DFT results

compound	case	functional	remark	relative energy with respect to the wurtzite phase [meV per formula unit]
cubic zinc-blende (F-43m) AlN with 12.5% O on the anion sublattice and compensating cation vacancies on 4.17% of cation sites	Al46N42O6 cell at its equilibrium lattice parameters	DFT-r2SCAN	not checked against measurements	51.5